First-principles data

ordered Ge2.5Si1.5C3 (Cm), point defect Al_Si (site 3 of 3), 1 in 9 by GFN1-xTB (tight binding) -> N(E) within ~0.4 eV of EF 0.147 states/eV per atom
rock-salt ScS (Fm-3m), point defect Ge_Sc, 1 in 16 by r2SCAN meta-GGA -> N(E) within ~0.4 eV of EF 0.489 states/eV per atom
Ir5Rh (Amm2) by r2SCAN meta-GGA -> N(E) within ~0.4 eV of EF 1.219 states/eV per atom
RhCu5Al6 (Cmmm) by r2SCAN+D3(BJ)-ATM+SOC -> N(E) within ~0.4 eV of EF 0.173 states/eV per atom
V3W3N4 (P4mm) by DFT-LDA -> N(E) within ~0.4 eV of EF 0.499 states/eV per atom
TiPt2S5Se (P3m1) by rVV10 -> N(E) within ~0.4 eV of EF 0.206 states/eV per atom
Pd6ZnBi (P4/mmm), neutral point defect v_Zn, 32-atom cell by r2SCAN meta-GGA -> N(E) within ~0.4 eV of EF 0.701 states/eV per atom
Y6GeTe3Se2 (C2/m), point defect I_Te (site 1 of 2), 1 in 9 by DFT-LDA -> N(E) within ~0.4 eV of EF 0.424 states/eV per atom
BaRu4Sb12 (Im-3) by MS1 -> N(E) within ~0.4 eV of EF 0.610 states/eV per atom
La2Cu3Ga6 (P31m), neutral Ga vacancy (3-fold site), 33-atom cell by r2SCAN meta-GGA -> N(E) within ~0.4 eV of EF 0.486 states/eV per atom
Zr5N5O2 (C2/m), neutral point defect v_N (5-fold site), 36-atom cell by r2SCAN+SOC (remark: doubtful: the average over energy may be far from the value at the Fermi level itself, and can even change the other way) -> N(E) within ~0.4 eV of EF 0.123 states/eV per atom
Au2Ag3In2 (C2/m), point defect Pd_Ag (next to 5 Ag, 4 Au and 3 In), 1 in 12 by HISS -> N(E) within ~0.4 eV of EF 0.218 states/eV per atom